HSE12 predicts that the (10-10) surface of MgHfSn2 (space group R-3m) (thickness t = 8.6 Å) has a computed band gap of 0.00 eV.
HSE03 gives the (100) surface of CoNi (space group Pnma) (thickness t = 8.5 Å) a density of states within about 0.2 eV of the Fermi level of 0.357 states/eV per atom, a spin polarisation near the Fermi level of -26.63 % and a largest spin moment on one atom of 2.229 μB.
HSE06 predicts that the (11-20) surface of ordered Rb2S0.5Se0.5 (space group R-3m) (thickness t = 5.5 Å) has a mean distance to the nearest neighbour of 3.260 Å, a distance between the film's outermost nuclei of 2.986 Å and a shortest distance between two atoms of 3.218 Å.
r2SCAN predicts that the point defect V_Na^0 in Na2ThF6 (space group P-31m) (27-atom supercell) has a mean outward shift of the defect site's first shell of neighbours of 0.108 Å and a largest shift of a host atom of 0.154 Å.
PET-OMat-S (machine-learned potential) predicts that Ce2Cu2In (space group P4/mbm) has a formation energy of -0.24 eV per atom.
PET-OMAD-S (machine-learned potential) predicts that Sc3Ru2PdIn3 (space group P-62m) has an elastic constant C44 of 49.09 GPa, a Poisson's ratio (Hill average) of 0.379, a longitudinal speed of sound in a polycrystal of 4.467 km/s, a transverse speed of sound in a polycrystal of 1.970 km/s and an elastic Debye temperature of 250.4 K.
HSE12s predicts that the point defect In_Ga in LaPdGa (space group P31m) (site fraction 1/9) has a density of states within about 0.4 eV of the Fermi level of 0.534 states/eV per atom.
MS1 predicts that the point defect Au_Zn in cubic antiperovskite Fe3ZnC (site fraction 1/8) (remark: doubtful: it includes the strain energy of another functional's geometry) has a substitution energy of 0.04 eV.
HSE06 gives the (001) surface of YCu3P2 (space group C2/m) (19.0 Å film) (remark: doubtful: it includes the strain energy of another functional's geometry) a surface energy of 0.96 J/m².
PBEsol predicts that inverse Heusler Mn2FeGa (space group F-43m) (remark: doubtful) has a bulk modulus of 186 GPa.
PBEsol+DMFT predicts that Ru2IrSi3 (space group P4/mmm) has a largest lasting moment of a d shell in the paramagnet of 0.089 μB, a largest instantaneous moment of a d shell of 1.408 μB and a mass enhancement of the quasiparticles of 1.045.
HISS gives the point defect Al_Ge in IrNiGe2Si2 (space group R-3m) (site fraction 1/8) a density of states within about 0.4 eV of the Fermi level of 0.201 states/eV per atom.
PBEsol gives the (010) surface of Tl5F3Br2 (space group C2/m) (thickness t = 6.4 Å) an electron affinity of 3.04 eV.
LDA gives In substituting for Ge (site 7 of 9) in Sn2Ge9Si (space group P3m1) (1 in 36) (remark: doubtful: it includes the strain energy of another functional's geometry) a substitution energy of 0.44 eV.
HSE06 predicts that BeZnCd4Te6 (space group Cm) has an electron effective mass of 0.12 electron masses.
PBE0 gives the point defect S_As (next to 1 Al and 3 Ga) in GaAl5As3Sb3 (space group P3m1) (site fraction 1/12) a computed widest gap near the Fermi level of 0.292 eV and a computed gap between filled and empty levels of 0.000 eV.
r2SCAN+D3(BJ) predicts that Y2SnS (space group I41/amd) has a density of states within about 0.4 eV of the Fermi level of 0.230 states/eV per atom.
PBEsol predicts that In3Ga (space group Pm-3m) has a density of states within about 0.4 eV of the Fermi level of 0.464 states/eV per atom, a shear modulus (Hill average) of 3.47 GPa, a Young's modulus (Hill average) of 10.17 GPa, an elastic constant C11 of 49.21 GPa, an elastic constant C12 of 48.69 GPa and an elastic constant C44 of 10.34 GPa.
r2SCAN predicts that the (100) surface of Pt4Si (space group P4/nmm) (5.9 Å film) has a mean distance to the nearest neighbour of 2.475 Å, a distance between the film's outermost nuclei of 4.070 Å and a shortest distance between two atoms of 2.391 Å.
SevenNet-l3i5 (machine-learned potential) predicts that RuPt5 (space group P4/mmm) has a shear modulus (Hill average) of 56.93 GPa, a Young's modulus (Hill average) of 158.4 GPa, an elastic constant C11 of 363.6 GPa, an elastic constant C12 of 174.4 GPa, an elastic constant C13 of 207.8 GPa and an elastic constant C33 of 289.1 GPa.
MS-PBEl predicts that the point defect V_Pd^0 in PdGeTe (space group P213) (24-atom supercell, referenced to the pure elements) (remark: doubtful: it includes the strain energy of another functional's geometry) has a formation energy of 2.22 eV.
optB86b-vdW predicts that BaSeS (space group Cmcm) has an electron effective mass of 0.53 electron masses.
r2SCAN gives ordered Fr2MgSe1.5S0.5 (space group Cm) a hole mass (harmonic mean over directions) of 1.452 m_e and an energy of mixing from Fr2MgS2 and Fr2MgSe2 in the Ibam structure of 1.099 meV/atom.
PET-OMAD-S (machine-learned potential) predicts that the (001) surface of rocksalt sodium hydride (thickness t = 14.3 Å) has a surface energy of 0.21 J/m².